Calculated properties

InScS3 (P63/mmc, hexagonal) by LDA -> formation energy -1.22 eV per atom
Hf2TiMoSi2 (P21/m, monoclinic) by PBE -> formation energy -0.72 eV per atom